Re_3 cluster on the clean RuAl(110) surface, energetically preferred 3D or upright adsorption geometry by DFT-PBEsol → shortest Re-Re distance within the cluster 2.30 Å, shortest distance to a surface Ru atom 2.41 Å, net Bader charge on the cluster -0.43 e, net Hirshfeld spin moment on the cluster 0.7 μB, adhesion energy against the free cluster frozen in this shape (positive if bound) 10.92 eV
supported Re_6 cluster on the θ-TaN(0001) surface with a complete NH layer in the next N positions, most favorable lying-down configuration by DFT-PBEsol (remark: a lower flat form between the capping groups may have been missed; an idealized termination) → shortest Re-Re distance within the cluster 2.17 Å, shortest distance to a surface H atom 2.26 Å, net Bader charge on the cluster -0.13 e, net Hirshfeld spin moment on the cluster 0.8 μB, adhesion energy against the free cluster frozen in this shape (positive if bound) 1.30 eV
6-atom Re cluster on bare C54-TiSi₂(001), most favorable lying-down configuration by r2SCAN+rVV10 (remark: the thin slab distorts; the surface is metastable, as it has a lower form) → shortest Re-Re distance within the cluster 2.38 Å, shortest distance to a surface Si atom 2.36 Å, net Bader charge on the cluster -2.70 e, net Hirshfeld spin moment on the cluster 0.4 μB, adhesion energy against the free cluster frozen in this shape (positive if bound) 19.88 eV